Task: estimate the r²SCAN+D4 result for the V_Sr^0 defect in tetragonal cesium strontium fluoride (P4/mbm, tetragonal) (30-atom simulation cell).
Answer: net spin magnetisation per cell 0.000 μ_B and maximum spin magnetic moment on a single atom 0.489 μ_B

Q: What does r2SCAN meta-GGA give for the Na_Mg defect in karrooite (magnesium dititanate) (Cmcm, orthorhombic) (sublattice concentration 1/6)?
A: The net spin magnetisation per cell is 0.995 μ_B and the maximum spin magnetic moment on a single atom is 0.111 μ_B.

Task: estimate the r2SCAN meta-GGA result for the Ru_Si defect in orthorhombic silicon diselenide (Ibam, orthorhombic) (sublattice concentration 1/12).
Answer: net spin magnetisation per cell 2 μ_B and maximum spin magnetic moment on a single atom 1.148 μ_B

Q: What does HSE06 hybrid DFT give for P substituting for O (3-fold site) in Mn5O8 (R-3m) (1 in 16)?
A: The net spin magnetisation per cell is 37 μ_B and the maximum spin magnetic moment on a single atom is 4.327 μ_B.

Task: estimate the r2SCAN meta-GGA result for the V_Se^0 defect (next to 2 Cr and 1 Nb) in a sheet of NbCr2Se6 (27-atom simulation cell) (remark: doubtful).
Answer: net spin magnetisation per cell 16.55 μ_B

Task: estimate the DFT (PBEsol) result for the V_In^0 defect in rhombohedral In2PbMnCl6 (R-3, rhombohedral) (30-atom simulation cell).
Answer: net spin magnetisation per cell 13.98 μ_B and maximum spin magnetic moment on a single atom 4.235 μ_B

Task: estimate the HSE06 hybrid DFT result for the Cu_Mn defect in tetragonal MnPtNi2N (P4/mmm, tetragonal) (sublattice concentration 1/8).
Answer: net spin magnetisation per cell 8.991 μ_B and maximum spin magnetic moment on a single atom 3.574 μ_B

Task: estimate the N12 result for O substituting for F in KSnF3 (R-3) (8.33% O).
Answer: net spin magnetisation per cell 1 μ_B and maximum spin magnetic moment on a single atom 0.317 μ_B